crystal	space group	system	theory	remark	result
Sn2Ni3Sb(110) surface	#63	17.7-Å-thick slab	HSEsol	-	computed band gap 0.00 eV
LaNi2Pt2Ga6	Amm2	-	DFT-PBEsol	doubtful	energy of mixing from LaPt4Ga6 and LaNi4Ga6 in the P-6m2 structure -3.259 meV/atom
AlCo2Si2	#164	-	rMS-RPBEl	-	density of states within about 0.4 eV of the Fermi level 0.325 states/eV per atom
FeCaBa2O6	#225	-	hybrid DFT (HSE06)	-	density of states within about 0.2 eV of the Fermi level 0.313 states/eV per atom; spin polarisation near the Fermi level -100 %; largest spin moment on one atom 2.618 μB
Ga4NP2As	#25	neutral vacancy on the Ga sublattice (next to 4 P), calculated in a cell of 32 atoms	DFT (r2SCAN)	-	mean outward shift of the defect site's first shell of neighbours -0.214 Å; largest shift of a host atom 0.272 Å
TaTiSi2	R-3m	-	DFT (r2SCAN)	-	density of states within about 0.2 eV of the Fermi level 0.559 states/eV per atom; mean Fermi velocity 4.400 10⁵ m/s
rubidium rhodizonate	#12	-	hybrid DFT (HSE06)	-	computed widest gap near the Fermi level 2.837 eV; computed gap between filled and empty levels 1.527 eV
Ruddlesden–Popper potassium tetrafluoronickelate(II)	-	(001) face, 19.4-Å-thick slab	DFT (r2SCAN)	not the ground state	ionization potential 4.39 eV
Nb2ZrHfN4	#12	-	DFT-PBEsol	-	bulk modulus 296 GPa
SnSr5S6	#12	-	SOGGA	-	volume 26.1 Å³ per atom
ZrPd3	I4/mmm	neutral Pd vacancy (site 2 of 2), 32-atom cell, Zr-rich	hybrid DFT (HSE06)	doubtful: it includes the strain energy of another functional's geometry	defect formation energy 1.17 eV
Y2VIr2Rh	C2/m	-	hybrid DFT (HSE06)	-	density of states within about 0.4 eV of the Fermi level 0.359 states/eV per atom
CoIrSr2Si2	#115	Ir-site Pt, 1 of 4 replaced	r2SCAN+rVV10	-	density of states within about 0.4 eV of the Fermi level 0.474 states/eV per atom
W2VSi6	#139	vanadium-site Mn, 1 of 4 replaced	r2SCAN+rVV10	-	density of states within about 0.4 eV of the Fermi level 0.213 states/eV per atom
ordered Rb0.5Na2.5As(010) surface	#71	4.5-Å-thick slab	hybrid DFT (HSE06)	-	surface energy 0.27 J/m²
Au4Sc	#12	neutral vacancy on the Sc sublattice, calculated in a cell of 30 atoms	DFT-PBEsol	doubtful: the average over energy may be far from the value at the Fermi level itself, and can even change the other way	density of states within about 0.4 eV of the Fermi level 0.338 states/eV per atom